Computed values

MACE-MPA-0+D3(BJ) (machine-learned potential) run on ordered WS1.5Se0.5 in P-6m2, P-6m2 chemical order, 15% hetero-pairs finished: formation energy = -0.9 eV/atom